First-principles data

Formula & Space group & Functional & Remark & Energy of mixing from Sr2HfZrO6 and Sr2HfZrS6 in the I4/m structure [meV/atom] \\
\hline
Sr2HfZrS2O4 & I4/m, no. 87 & DFT (PBE) & doubtful: it includes the strain energy of another functional's geometry & 93.60 \\